Calculated properties

Pb$_3$Sn$_2$Se$_2$Te$_3$ (100) in C2/m, 6.4 Å thick | SCAN+rVV10 | calculated E$_g$: 0.28 eV
MoO$_2$Cl$_2$ (dichlorodioxomolybdenum(VI)), F substituting for O (F$_\text{O}$) (site 2 of 2) in a sheet, site fraction 1/8 | HSE06 | ionization potential (IP): 7.18 eV
BeCdZn$_2$S$_4$ (beryllium cadmium zinc sulfide) in Cm, Cl substituting for S (Cl$_\text{S}$) (site 1 of 8), site fraction 1/16 | TM (remark: doubtful: the moment doesn't fit the electron count, so bands are partly filled on this k-mesh) | net spin magnetisation per cell: 0.778 μB | maximum local spin moment: 0.084 μB
intermetallic MgLa$_2$Sn$_9$ in P4/mmm, As substituting for Sn (As$_\text{Sn}$) (site 3 of 4), site fraction 1/18 | PBEsol | density of states within about 0.4 eV of the Fermi energy: 0.526 states/eV per atom
BrCl (bromine(I) chloride) in Cmcm | TASK | CBM effective mass: 1.82 mₑ
MgZn3Ga2P2N8 in P1 | HSE06 | speed of sound (shear waves, polycrystal): 4.515 km s⁻¹ | θ$_D$ from the mean sound velocity: 678.3 K
Co$_2$ZrSi$_2$ (cobalt zirconium silicide) in I4/mmm | WC | density of states within about 0.4 eV of the Fermi energy: 0.581 states/eV per atom
Rb$_2$PdH$_4$ (rubidium palladium hydride) in I4/mmm | SOGGA | CBM effective mass: 0.85 mₑ